MACE-MPA-0 (machine-learned potential) gives Y2Co2In (C2/c) a ΘD (elastic) of 276.0 K.

MACE-MPA-0 (machine-learned potential) predicts that CaB4 (Pnma) has a ΘD (elastic) of 926.6 K.

r²SCAN predicts that GaIn2Sb3 (C2/m, no. 12) (remark: doubtful: it relaxed to a cell whose proportions differ from the given one's by over 8%) has a ΘD (elastic) of 190.3 K.

r²SCAN gives Al3Fe3Mn2 (Immm, no. 71) a ΘD (elastic) of 698.1 K.

MACE-MPA-0 (machine-learned potential) predicts that Al12Ni3CoTa8 (R-3m, no. 166) has a ΘD (elastic) of 461.2 K.

GGA-PBEsol gives SnAu2Sb (R-3m, no. 166) a ΘD (elastic) of 142.9 K.

GGA-PBEsol gives W2Ti2C3 (C2/m, no. 12) a ΘD (elastic) of 595.8 K.

GGA-PBEsol gives Nb6Mo5Co (Immm) a ΘD (elastic) of 412.3 K.

r²SCAN predicts that BaSrZrTaO6 (F-43m) has a ΘD (elastic) of 494.6 K.

GGA-PBEsol gives SrBaPo2 (P4/mmm, no. 123) a ΘD (elastic) of 155.8 K.

MACE-MPA-0 (machine-learned potential) gives CuYGdO4 (Cmcm, no. 63) a ΘD (elastic) of 420.2 K.

r²SCAN predicts that InPt4Pd4 (I4/mmm, no. 139) has a ΘD (elastic) of 262.6 K.

GGA-PBEsol predicts that CoPTe (Pbca, no. 61) has a ΘD (elastic) of 474.4 K.

GGA-PBEsol predicts that Mo3Ta (Immm, no. 71) has a ΘD (elastic) of 407.2 K.

HSE gives SrBa3Po4 (Pm-3m, no. 221) a ΘD (elastic) of 152.1 K.

GGA-PBEsol predicts that BiZnSrH (P3m1, no. 156) has a ΘD (elastic) of 243.1 K.